Simulation summary

Task: estimate the r2SCAN+rVV10//rev-vdW-DF2 result for SiCl3OCH3* → SiCl2OCH3* + Cl* on the Si-terminated TaSi2(10-12) surface (remark: not checked against measurements).
Answer: ΔrE for separately adsorbed species -1.42 eV